compound & space group & system & theory & remark & result & experiment \\
\hline
AlGa5N4P2 & P3m1, trigonal & - & PBEsol & - & heat of formation -0.4 eV/atom & - \\
Zn3PbSSe3 & P3m1, trigonal & - & PBEsol & doubtful & average electronic part of the relative permittivity 8.078; mean long-wavelength refractive index 2.842 & - \\
GeAl2O4 & Ama2 & - & PBEsol & - & reciprocal of the direction-averaged inverse hole effective mass 2.183 m₀; polycrystalline shear modulus in the Voigt-Reuss-Hill approximation 30.48 GPa; Hill-averaged Young's modulus 76.27 GPa; frequency of the highest optical mode at Γ in the computed cell 978.5 cm⁻¹; polycrystalline Poisson's ratio ν (Hill average) 0.251; polycrystalline longitudinal sound velocity 5.274 km s⁻¹ & - \\
Bi3Pb2Zn2As & C2, monoclinic & - & SG4 & - & DOS within ~0.2 eV of E_F 0.196 states/eV per atom & - \\
vanadium disulfide (VS2) & R-3m, rhombohedral & -0.8% biaxial strain in the (0001) plane & r²SCAN+D3(BJ) & - & atomic volume 17 Å³/atom & - \\
Mn4Pd3Fe & P4/mmm & - & PBEsol & - & DOS within ~0.2 eV of E_F 0.669 states/eV per atom; spin polarisation near the Fermi level 26.56 %; polycrystalline shear modulus in the Voigt-Reuss-Hill approximation 73.13 GPa; Hill-averaged Young's modulus 190.8 GPa; elastic stiffness c11 245.7 GPa; elastic stiffness c12 88.03 GPa & - \\
ZrRb2ClBr5 & I4mm, tetragonal & - & HSE06 & - & unit-cell edge length a 7.703 Å; lattice parameter c 10.74 Å; calculated density 3.633 g/cm³; average nearest-neighbor distance 2.854 Å; mean nearest-neighbor distance d_NN(Br) 2.630 Å & - \\
stannite-type SnHgCu2S4 & - & +2% uniaxial strain along [110] & PBEsol & - & lowest Γ-point phonon frequency excluding acoustic modes (imaginary reported as negative) 43.99 cm⁻¹ & - \\
Au3AgCs6I2 & I4mm, tetragonal & - & MACE-MPA-0+D3(BJ) (machine-learned potential) & - & shear sound speed (polycrystalline) 1.129 km s⁻¹; θ_D from elastic constants 108.2 K & - \\
Zn7Se3Te4 & R3m, rhombohedral & - & r2SCAN & - & reciprocal of the direction-averaged inverse hole effective mass 0.301 m₀ & - \\
AlInPAs & R3m, rhombohedral & - & PET-MAD-S 1.6 (machine-learned potential) & - & average lattice thermal conductivity at 300 K 33.25 W/(m·K); phonon thermal conductivity perpendicular to the c-axis at 300 K 35.12 W/(m·K); c-axis component of the lattice thermal conductivity tensor at 300 K 29.51 W/(m·K); directionally averaged lattice thermal conductivity at 300 K without isotope scattering 33.33 W/(m·K) & - \\
Tl2SBr3Cl3 & Fmm2, orthorhombic & - & LAK & - & atomic volume 29 Å³/atom & - \\
Ba5SeS3Te & Cm & - & r2SCAN & - & static dielectric constant ε_0 14 & - \\
AlInPSb & Pmm2, orthorhombic & at 0.5 GPa & r2SCAN & - & lowest Γ-point phonon frequency excluding acoustic modes (imaginary reported as negative) 68.88 cm⁻¹; average lattice thermal conductivity at 300 K 23.19 W/(m·K); directionally averaged lattice thermal conductivity at 300 K without isotope scattering 23.43 W/(m·K) & - \\
Cu4Zr6TiSc & I4mm, tetragonal & - & PBEsol & without LO-TO splitting & highest phonon wavenumber at q = 0 (without LO–TO splitting) 250 cm⁻¹ & - \\
WNbTe4 & Cm, monoclinic & - & BEEF-vdW & - & atomic volume 27 Å³/atom & - \\
TaTi3Mo4 & Pmmm & - & r2SCAN & - & lowest Γ-point phonon frequency excluding acoustic modes (imaginary reported as negative) 73.37 cm⁻¹ & - \\
YBa2O4 & I4/mmm, tetragonal & - & vdW-DF2 & - & heat of formation -3.1 eV/atom & - \\
K2NiF4-type dicalcium silicate & I4/mmm, tetragonal & +2% biaxial strain in the (100) plane, other dimensions held & r²SCAN+D4 & - & E(ε) − E(0) 10.41 meV/atom; average in-plane stress (tensile positive) 7.508 GPa & - \\
GeSbAs2 & Cm, monoclinic & - & PBEsol & - & lowest Γ-point phonon frequency excluding acoustic modes (imaginary reported as negative) 83.97 cm⁻¹ & - \\
Ta3Te & Pm-3n, cubic & - & r2SCAN & - & polycrystalline Poisson's ratio ν (Hill average) 0.293; polycrystalline longitudinal sound velocity 4.549 km s⁻¹; shear sound speed (polycrystalline) 2.460 km s⁻¹; θ_D from elastic constants 309.7 K & - \\
beta-lead dioxide & P4_2/mnm, tetragonal & +1.5% biaxial strain in the (110) plane, other dimensions held & HSE06 & - & theoretical band gap 0.2 eV & unstrained PbO2 (β, P42/mnm): optical gap 1.7 eV \\
pyrochlore calcium pyrotantalate & - & -4.5% uniaxial strain along [111] & r²SCAN+SOC & - & E(ε) − E(0) 24.12 meV/atom; σ (uniaxial, tension positive) -13.23 GPa & - \\
CdMg4S5 & I-4m2, tetragonal & - & r2SCAN & - & unit-cell edge length a 4.038 Å; lattice parameter c 28.46 Å; calculated density 2.647 g/cm³; average nearest-neighbor distance 2.461 Å & - \\